Computed values

compound & space group & case & functional & atomic volume [Å³ per atom] \\
\hline
ordered Sn0.1Si0.9 & I-4m2 & - & DFT-PBEsol & 21 \\
ordered ZnS0.75Se0.25 & P3m1 & - & PET-OMAD-S (machine-learned potential) & 20 \\
ordered Cd0.5Zn0.5S & P3m1 & -2.4% isotropic strain within the (0001) plane & DFT-PBE & 22 \\
RuCuAl4 & P4/nmm & +1% biaxial strain in the (001) plane & DFT-r2SCAN & 16 \\
Al3PAs2 & P3m1 & -1.2% isotropic strain within the (0001) plane & DFT-r2SCAN & 22 \\
NbScCa2O6 & P4/mmm & at 4.5 GPa & MACE-MPA-0 (machine-learned potential) & 13 \\
Ga3Au & Amm2 & - & DFT-PBE & 19 \\
WSnO5 & I4mm & - & DFT (LDA) & 19 \\